First-principles data

[DFT (r2SCAN)] LuCuAs2 in P4/nmm, (100) surface, 7.6 Å film: average distance from each atom to its closest neighbor = 2.513 angstrom, slab thickness d between the centres of the outermost atoms = 6.484 angstrom, smallest interatomic separation = 2.337 angstrom